Q: What does PBEsol ΔSCF on r2SCAN+rVV10 geometries give for a C atom (in CH3; bonded to 3 H, and to Ru of the surface; one of 2 alike) of reacted GaMe3 (split into CH3Ga (on Ru) and 2 × CH3 (on Ru)) on Ru(0001), with a quarter layer of O in hcp hollows (2×2) (coverage 0.99 per nm²) (remark: its lab check passed, but had no case like this; other products may be lower)?
A: The carbon 1s electron binding energy below the Fermi level after calibration against a single experimental peak is 282.58 eV.

Task: estimate the PBEsol ΔSCF on r2SCAN+rVV10 geometries result for a C atom (in a molecule with no bond to the surface; bonded to 2 H and 2 C; one of 2 alike) of intact adsorbed 3-hexyne on SiO<sub>2</sub>(101) (α-cristobalite, single SiOH: 4.9 nm⁻²) (coverage 0.61 per nm²) (remark: its lab check passed, but had no case like this).
Answer: carbon 1s ionisation energy referred to the adsorbate-free surface's vacuum level after calibration against a single measured line 290.93 eV